Computed values

1. B-doped wurtzite GaN with B on 4.17% of cation sites, (0001) layer under equibiaxial strain of +1%, one Ga$_{46}$B$_{2}$N$_{48}$ special quasi-random cell, domain-wall-free polarity inversion through the h-BN-like layered structure: PBEsol (remark: not checked against measurements) barrier height for polarization switching 476.7 meV per formula unit, energy offset of the reversed-polarization state from the starting state, without dopant migration 0.0 meV per formula unit
2. intermediate in the aqueous cleavage of the Si-O bond of Si(CH3)2F-OSiH3 (a cluster model of a low-k organosilicate) by acid hydrolysis with H3O⁺, 3 further explicit waters, etchant at 1 mol/L, associative path; at this point: adduct: B3LYP-D4/C-PCM (remark: a structure keeps a stray imaginary mode) distance between the central Si and the leaving O 2.063 Å
3. In-Ga-Zn oxide (amorphous, 5:1:6 metal atomic ratio), O atom (bonded to 3 In and 1 Zn at 2.01 to 2.38 Å), quenched structure 1, no defects: HSE06 on r²SCAN geometries (remark: such values missed their lab check; a learned potential made the glass) electric quadrupole coupling constant C_Q of the O-17 nucleus 4.42 MHz
4. reaction Ru(chd)(CO)3* → Ru(cyclo[CH2CHCHCHCHCH])(CO)3* + H* on Ru(0001) precovered with 7.5 CO per nm², 1.59 nm² cell, chd: 1,3-cyclohexadiene: RPBE//rev-vdW-DF2 (remark: the barrier may be too high, as the path starts above the reactants' lowest state; the reactant is unbound in this method, so this means little) reaction barrier measured from the adsorbed reactant 2.04 eV